Formula, Symmetry, System, Theory, "d_min(Cl–Al), q = 0 [Å]", Cl dopant offset from the lattice site at q = 0 [Å]
InAl3P4, #215, "Cl atom occupying a P lattice site (ClP), alloy with ordered site occupancies", DFT (r2SCAN), 2.31, 1.04